Compound  System  Method  Remark  Stable charge state throughout the Si band gap [e]
O dangling bond (backed by one Si) with added OH near the interface of SiO2 on Si(001) (model 2)  3.8 Å into the a-SiO2 from interface 2  hybrid DFT (HSE06)  one site in one model; shallow levels aren't counted; a lower structure may be missing  0.00